{"compound": "orthorhombic Cs3GaBr4", "space_group": "#31", "method": "r2SCAN+rVV10", "mean Bader charge (Cs) [e]": 0.84, "mean Bader charge (Ga) [e]": 0.60, "mean Bader charge (Br) [e]": -0.78}
{"compound": "tetragonal Sr2Au3Ga4Bi", "space_group": "#115", "method": "r²SCAN", "mean Bader charge (Sr) [e]": 1.43, "mean Bader charge (Au) [e]": -1.17, "mean Bader charge (Ga) [e]": 0.20, "mean Bader charge (Bi) [e]": -0.17}
{"compound": "hexagonal Y3PtIn3Sn2", "space_group": "#189", "method": "r²SCAN", "mean Bader charge (Y) [e]": 1.60, "mean Bader charge (Pt) [e]": -1.71, "mean Bader charge (In) [e]": -0.04, "mean Bader charge (Sn) [e]": -1.47}
{"compound": "orthorhombic Pt6Cu5Si", "space_group": "#71", "method": "r²SCAN", "mean Bader charge (Pt) [e]": -0.56, "mean Bader charge (Cu) [e]": 0.39, "mean Bader charge (Si) [e]": 1.43}
{"compound": "orthorhombic YGe2", "space_group": "#63", "method": "r²SCAN", "mean Bader charge (Y) [e]": 1.64, "mean Bader charge (Ge) [e]": -0.82}
{"compound": "tetragonal BaFeSi3", "space_group": "#107", "method": "r²SCAN", "mean Bader charge (Ba) [e]": 1.17, "mean Bader charge (Fe) [e]": -0.10, "mean Bader charge (Si) [e]": -0.36}
{"compound": "monoclinic V8GaC4", "space_group": "#12", "method": "r²SCAN", "mean Bader charge (V) [e]": 1.04, "mean Bader charge (Ga) [e]": -0.83, "mean Bader charge (C) [e]": -1.88}
{"compound": "tetragonal Ba2Pd3CuGa4", "space_group": "#115", "method": "r²SCAN", "mean Bader charge (Ba) [e]": 1.25, "mean Bader charge (Pd) [e]": -0.89, "mean Bader charge (Cu) [e]": -0.33, "mean Bader charge (Ga) [e]": 0.12}